Calculated properties

C on O's site near the interface of amorphous Al2O3 on β-Ga2O3(-201), 0.8 Å into the β-Ga2O3 from interface 1 by DFT-r2SCAN (remark: one site in one model; a metastable level in HSE06; the defect moves or rebonds away from this site; includes a wider rearrangement of the stack; the same calculation in HSE06 missed its lab check) => charge transition level (CTL) +6/+5 with the β-Ga2O3 VBM set to zero 1.38 eV
interstitial Rh in H-free amorphous SiOC at 9% C, defect charge +1, ensemble average over cells by DFT-r2SCAN (remark: not checked against measurements; the glass is a bond-switching model; an electronic state is unsure) => diffusion barrier for 10 Å of travel starting at the global-minimum site 1.96 eV
gas-phase ligand transfer Rh(hfacac)(CO)2 + AlH(CH3)2 -> RhH(CO)2 + Al(hfacac)(CH3)2, hfac: hexafluoroacetylacetonate by transition-state theory with Eckart tunneling on PBE0-D3(BJ)//ωB97X-D3(BJ) (remark: not checked against measurements; overstated, as the saddle lies below the reactants) => log10 of the high-pressure-limit rate constant (cm³ molecule⁻¹ s⁻¹) at 100 °C -12.2, log10 of the high-pressure-limit rate constant (cm³ molecule⁻¹ s⁻¹) at 200 °C -12.8, log10 of the high-pressure-limit rate constant (cm³ molecule⁻¹ s⁻¹) at 300 °C -13.2, log10 of the high-pressure-limit rate constant (cm³ molecule⁻¹ s⁻¹) at 400 °C -13.5
corundum (Al2O3), Y_Al–La_Al complex, charge +1, spin 1/2, about C1 symmetry, nucleus: Y with 10 O at 2.02 to 3.06 Å, part of the defect, 2.51 Å from the atom with the most spin by r2SCAN on HSE06 geometries (remark: the isotropic part lacks core polarization) => isotropic HFCC of ⁸⁹Y 5.75 MHz, axial component b of the ⁸⁹Y hyperfine tensor (where A∥ = a + 2b) -0.45 MHz
non-crystalline Ga-Zn oxide of metal composition Ga:Zn = 1:2, O atom (neighbours Ga at 1.83 Å (which has 5 O), Zn at 1.92 Å (4 O), Zn at 1.93 Å (3 O); 2.93 Å from the defect) at an O vacancy (charge 0; the missing O was bonded to 1 Ga and 3 Zn; nearest metals Zn at 1.4 Å, Zn at 1.8 Å, Zn at 1.8 Å, Ga at 3.2 Å and Zn at 3.2 Å) by DFT-r2SCAN (remark: not checked against measurements; a learned potential made the glass; includes a lasting rearrangement of the glass; with the core hole its sign may differ) => initial-state chemical shift of the O 1s binding energy from its mean in the defect-free film 0.15 eV, ΔEB(O 1s, initial state) with respect to the same site in the defect-free cell 0.42 eV
silicon-rich a-SiN:H ([H] = 13 at.%, cell composition Si52N56H16), reaction Si-H + NH3 → Si-NH2 + H2 of one molecule with one Si-H bond, one 1.49 Å bond chosen as representative, whose attacked Si has 1 H, 2 N and 1 Si neighbours and whose leaving H has 1 Si by PBE0-D3(BJ) on r2SCAN+rVV10 geometries (remark: not checked against measurements; the glass is a bond-switching model) => pre-reactive complex energy relative to the separated reactants (free molecule and empty glass) 0.81 eV
reaction W(C6H6)2* → W(cyclo[CCHCHCHCHCH])(C6H6)* + H* on W(110) by rev-vdW-DF2 (remark: this method puts whole depositions too far uphill; an adsorbate's ring lies on the surface, and has nearly left its metal) => reaction energy E_rxn, non-interacting separate adsorbates -4.67 eV
Rh (Fm-3m), step along [1-12] on the (110) surface, unreconstructed, one layer high by r2SCAN+rVV10 on rescaled PBEsol geometries (remark: not checked against measurements; run without spin, though a magnetic state lies lower; not converged with the slab's thickness or the k-mesh; not resolved from the numerical error) => step-step interaction coefficient A (energy per unit length A/w², terrace width w) 168 meV Å
gaseous SiHCl3, name: trichlorosilane (TCS) by G0W0@ωB97X-D3(BJ)//ωB97X-D3(BJ) (remark: not checked against measurements) => ionisation energy of occupied level 7, counted from the highest, degenerate levels grouped 25.7 eV, ionisation energy of occupied level 8, counted from the highest, degenerate levels grouped 26.7 eV
clean (100) surface of silicon with buckled dimers in a p(2×2) arrangement, one impact of a neutral 50 eV Xe atom, 0° off normal, aimed 0.1 Å from the uppermost Si, initial line of flight 0.10 Å from top Si and 1.82 Å from Si at depth 1.4 Å, T_sub = 0 K, depth w.r.t. the uppermost host atom (+ below, − above) by r2SCAN molecular dynamics (remark: one trajectory, not a mean) => projectile's kinetic energy 1.3 fs into the simulation 50.00 eV, projectile's kinetic energy 8.9 fs into the simulation 49.86 eV, projectile's kinetic energy 16.5 fs into the simulation 49.17 eV, projectile's kinetic energy 24.2 fs into the simulation 47.13 eV, projectile's kinetic energy 32.2 fs into the simulation 37.94 eV, projectile's kinetic energy 34 fs into the simulation 34.46 eV
adsorbed gold cluster of 6 atoms on clean InP(110), unreacted with the surface by r2SCAN+rVV10 (remark: this method missed its lab check; rests on an intact structure that is metastable against reacting with the surface; the flat form isn't level) => energy of the non-flat (heaped or upright) geometry referenced to the flat-lying geometry 0.27 eV
4H-SiC, S_C–O_C complex, lowest-energy structure taken separately for each charge by DFT-HSE06 (remark: its two charges lie on unlike sites or axes; not checked against measurements) => (+2/+1) charge transition level above the VBM at -1.5% hydrostatic volume change 2.639 eV, (+2/+1) charge transition level above the VBM at +1.5% hydrostatic volume change 2.602 eV, defect level E(+2/+1) − Ev, (001) biaxial strain of -2% 2.601 eV, thermodynamic transition level (+2/+1) relative to the valence band maximum, uniaxial stress along [100] giving -1% strain, energetically preferred orientation 2.570 eV, thermodynamic transition level (+2/+1) relative to the valence band maximum, uniaxial stress along [100] giving +1% strain, energetically preferred orientation 2.582 eV